Compound  Symmetry  System  Functional  Result
V$_{6}$TeSe$_{3}$  No. 38  -  vdW-DF3-opt2  density of states within about 0.4 eV of the Fermi level 0.775 states/eV per atom
Fe$_{2}$S$_{3}$N  No. 6  -  MS1  density of states within about 0.4 eV of the Fermi level 0.235 states/eV per atom; spin polarisation near the Fermi level -22.94 %; largest spin moment on one atom 0.871 μB
Mg$_{3}$Pt$_{12}$Ag  No. 123  -  r2SCAN+SOC  density of states within about 0.4 eV of the Fermi level 0.757 states/eV per atom
PtSeTe  No. 12  neutral vacancy on the Pt sublattice (next to 3 Se and 3 Te), 36-atom cell  HSE06+D3(BJ)  density of states within about 0.4 eV of the Fermi level 0.216 states/eV per atom
V4NiPd2  Cmmm  -  HSE06  density of states within about 0.4 eV of the Fermi level 0.701 states/eV per atom; highest zone-centre vibration of the computed cell 387.3 cm⁻¹; energy of mixing from V4Ni3 and V4Pd3 in the P6/mmm structure -13.18 meV/atom
HfOsP  No. 157  P-site As (next to 6 Hf and 3 Os), 1 in 9  SCAN+rVV10  density of states within about 0.4 eV of the Fermi level 0.418 states/eV per atom
iron hemiboride  No. 140  Fe-site Li, 1 in 16  PBEsol  density of states within about 0.4 eV of the Fermi level 0.872 states/eV per atom; spin polarisation near the Fermi level -5.75 %; net spin moment of the cell 23 μB; largest spin moment on one atom 1.677 μB
YMnRuC$_{2}$  No. 119  neutral vacancy on the Y sublattice, 25-atom cell  HSE12  density of states within about 0.4 eV of the Fermi level 0.267 states/eV per atom; spin polarisation near the Fermi level -1.45 %; net spin moment of the cell 10.5 μB; largest spin moment on one atom 2.802 μB